Calculations on the reaction SnH3* + H* → SnH2* + H2(g) (elimination from an adsorbed fragment; the group's H leaves with the other site's H) at two bonded surface atoms (Ge-SnH3 and Ge-H) on otherwise H-covered Si(110) (1.25 nm² cell) with HSE06-D3(BJ)//r2SCAN+rVV10 (remark: not checked against measurements; the path's product lies well above the lowest) yield a reaction energy (to the separated products) of 1.48 eV, a reaction energy (to the adsorbed products, before desorption) of 1.36 eV and a desorption energy of the gaseous product of 0.12 eV.

With PBEsol on HSE06 geometries, we obtain for an O vacancy with added H (charge +1; 5.7 Å into the amorphous SiO2 from the interface; nearest its centre are H at 0.1 Å, Si at 1.6 Å and Si at 1.6 Å) in a stack of amorphous SiO2 on amorphous InGaZnO4 (model 2) (remark: atoms' shifts narrowly missed their lab check; one small model of the interface) an initial-state Si 2p binding-energy shift caused by the defect (one atom 1.6 Å from the defect's centre, the lower in value of 2 sorts there) of 1.68 eV, an initial-state Si 2p binding-energy shift caused by the defect (one atom 1.6 Å from the defect's centre, the higher in value of 2 sorts there) of 1.75 eV, an initial-state O 1s binding-energy shift caused by the defect (one atom 2.3 Å from the defect's centre) of 1.52 eV, an initial-state O 1s binding-energy shift caused by the defect (one atom 2.4 Å from the defect's centre) of 1.52 eV, an initial-state O 1s binding-energy shift caused by the defect (one atom 2.5 Å from the defect's centre) of 1.34 eV and an initial-state O 1s binding-energy shift caused by the defect (mean over 2 atoms 2.6 Å from the defect's centre, the lower in value of 2 sorts there) of 1.38 eV.

Calculations on the ligand transfer Cl* + HCOOH → HCOO* + HCl, which hands HCOO to a top Ga atom (originally bonded to 3 N and 2 Cl) on 3/4-ML Cl-covered GaN(0001) (ML = one Cl per top Ga) (simulation cell with a 1.05 nm² cross-section parallel to the surface) with transition-state theory on RPBE//r2SCAN+rVV10 (remark: r2SCAN+rVV10 missed its lab check on barriers; a higher saddle may lie on the way; the polar slab has an unscreened field) yield a log10 of the rate of crossing the barrier in s⁻¹ (from the gas at 1 Torr, per free site, 150 °C) of -19.0, a log10 of the rate of crossing the barrier in s⁻¹ (from the gas at 1 Torr, per free site, 250 °C) of -15.3 and a log10 of the rate of crossing the barrier in s⁻¹ (from the gas at 1 Torr, per free site, 350 °C) of -12.8.

Calculations on polar orthorhombic (Pca21) Hf₀.₅Zr₀.₅O₂ with Mg on 3.12% of the cation sites and W on 3.12% of the cation sites (stress-free, single Hf₁₅Zr₁₅MgWO₆₄ special quasirandom structure, collective polarization reversal through the nonpolar tetragonal intermediate) with r2SCAN+rVV10 (remark: the tetragonal structure is no minimum here, so the path may pass by others) yield a mean travel of the anions relative to the cations of 0.564 Å and an effective charge of an anion over its travel of -1.96 e.

Calculations on the (Al_Hf + Ti_Hf) complex in baddeleyite-type hafnium(IV) oxide (charge state -1) with r²SCAN yield a Bader charge of O (one atom 3.0 Å from the defect's centre, the higher in value of 2 sorts there) of -1.33 e, a Bader charge of Hf (mean over 2 atoms 3.2 Å from the defect's centre) of 2.65 e, a Bader charge of O (one atom 3.2 Å from the defect's centre) of -1.33 e, a Bader charge of O (one atom 3.3 Å from the defect's centre) of -1.42 e, a Bader charge of O (one atom 3.7 Å from the defect's centre) of -1.33 e and a Bader charge of O (one atom 4.2 Å from the defect's centre) of -1.31 e.

With r2SCAN with half a core hole, we obtain for an O atom (neighbours Zn at 1.92 Å (which has 4 O), Zn at 1.95 Å (4 O), Zn at 1.96 Å (4 O), In at 2.13 Å (5 O)) in a-In–Ga–Zn–O with cation ratio In:Ga:Zn = 2:1:2 (quenched structure 5, no defects, broadening of 1 eV, energy axis shifted so the ZnO peak matches experiment) (remark: such values missed their lab check; a learned potential made the glass) an onset of the O K-edge absorption (where the cross-section reaches 0.25 Mb) of 532.17 eV, a centroid of the O K-edge absorption (over 528 to 548 eV) of 539.32 eV, a peak energy of the O K-edge absorption (1st of 4 peaks) of 534.2 eV, a peak energy of the O K-edge absorption (2nd of 4 peaks) of 539.1 eV, a peak energy of the O K-edge absorption (3rd of 4 peaks) of 540.9 eV and a peak energy of the O K-edge absorption (4th of 4 peaks) of 543.9 eV.

Calculations on MgZnO₂:Zr (space group Pmc2₁) with Zr substituting 12.5% of Mg, [Zr_Mg] = 2.6×10²¹ cm⁻³ (long-range-ordered alloy, q = 0 dopant with periodic images, r2SCAN lattice of the undoped host, site point group m, no SOC) with r²SCAN (remark: not checked against measurements; the host is distorted throughout the cell; another form is close in energy, and other methods may prefer it; the conduction band edge is ill-defined) yield a shift on doping of the lowest level into which the conduction band edge splits of -0.575 eV, a spectral weight of the lowest level into which the conduction band edge splits of 76 %, a shift on doping of the second-lowest level into which the conduction band edge splits of 1.451 eV and a spectral weight of the second-lowest level into which the conduction band edge splits of 17 %.

Calculations on cubic zirconium(III) nitride in Fm-3m, #225 (constant hydrostatic P = 4 GPa, tension ∥ [100], other σ_ij relaxed, σ and ε referenced to the state under P alone) with RPBE (remark: past the first instability in r2SCAN) yield a true tensile stress (at 10% tensile strain) of 27.9 GPa, a true tensile stress (at 12.5% tensile strain) of 28.5 GPa and a true tensile stress (at 15% tensile strain) of 27.9 GPa.

Calculations on an O atom (bonded to 2 Si at 1.61 to 1.62 Å with an angle of 130°; 4.6 Å from the defect's centre; 1.6 Å into the amorphous SiO2 from the interface) at an O vacancy (charge 0; 0.2 Å into the amorphous SiO2 from the interface) in a stack of SiO₂/Si₃N₄ with r2SCAN ΔSCF on HSE06 geometries (remark: atoms' shifts narrowly missed their lab check; one small model of the interface) yield a core-level O 1s binding-energy shift (relative to the mean line inside the amorphous SiO2 without the defect) of -0.39 eV.

With RPBE on r2SCAN+rVV10 geometries, we obtain for free-standing monolayer 1H-MoS₂ with three empty S columns encircling one ring and one adsorbed Ca atom (remark: not checked against measurements) a barrier to pass through the sheet from where it lands of 3.05 eV.

Calculations on an O atom (bonded to 3 In; 2.82 Å from the defect) at two interstitial H from a split H2 (charge 0; as one H on metal and a hydroxyl; the metals nearest to either H are Zn at 1.7 Å, In at 2.1 Å, In at 2.6 Å, In at 2.8 Å and In at 2.9 Å) in amorphous In-Zn oxide (In:Zn = 2:1) with r²SCAN (remark: not checked against measurements; a learned potential made the glass; with the core hole its sign may differ) yield an initial-state O 1s binding-energy shift (relative to its element's mean in the defect-free film) of -0.33 eV and an initial-state O 1s binding-energy shift (relative to the same atom without the defect) of -0.14 eV.

With HSE06 on r2SCAN geometries, we obtain for an O atom (bonded to 2 In and 3 Zn at 1.97 to 2.61 Å) in amorphous indium-zinc oxide (5:1 In:Zn) (defect-free, melt-quenched sample 5) (remark: such values missed their lab check; a learned potential made the glass) a quadrupole coupling C_Q of ¹⁷O of 1.31 MHz.

Calculations on a Hf atom (bonded to 1 H at 1.91 Å and 6 O at 2.04 to 2.19 Å; bonded to the added H; 3.3 Å into the amorphous HfO2 from the interface) at interstitial H (charge -1; 3.5 Å into the amorphous HfO2 from the interface) in a stack of amorphous HfO₂ film on amorphous Al₂O₃ with PBEsol ΔSCF on HSE06 geometries (remark: atoms' shifts narrowly missed their lab check; one small model of the interface; includes a wider rearrangement of the stack; the frozen core made Hf's shifts 21% too large in test molecules) yield a core-level Hf 4f binding-energy shift (relative to the mean line inside the amorphous HfO2 without the defect) of -0.52 eV, an initial-state part of the Hf 4f shift (relative to the mean line inside the amorphous HfO2 without the defect) of -0.47 eV and a final-state (screening) part of the Hf 4f shift (relative to the mean line inside the amorphous HfO2 without the defect) of -0.05 eV.

With r2SCAN+rVV10 on r2SCAN geometries, we obtain for an extra Ca atom in amorphous TiO2 (Fermi level at mid-gap) (remark: not checked against measurements; a learned potential made the glass) a most stable charge state of 2 e.

With r2SCAN+rVV10, we obtain for one Kr atom in amorphous InGaZnO4 (at one cell's bottleneck, centred 1.62 Å from the nearest atom of the undisturbed glass, closest contact Kr to Zn 2.59 Å) (remark: not checked against measurements; a learned potential made the glass; bonds of the glass change; a lower path may be missing) a barrier to permeation (highest point of the easiest path through the glass, relative to the free gas) of 4.42 eV, a barrier to diffusion (highest point of the easiest path through the glass, relative to the lowest site) of 2.58 eV and a zero-point correction to the barrier to permeation of 0.02 eV.

With RPBE, we obtain for NiAl3 in Pnma (cementite-type structure, axes c < a < b, in tension along [001], other stresses relaxed) a true tensile stress (at 1% tensile strain) of 1.28 GPa, a true tensile stress (at 2.5% tensile strain) of 2.87 GPa, a true tensile stress (at 5% tensile strain) of 5.40 GPa, a true tensile stress (at 7.5% tensile strain) of 7.42 GPa, a true tensile stress (at 10% tensile strain) of 8.00 GPa and a true tensile stress (at 12.5% tensile strain) of 8.56 GPa.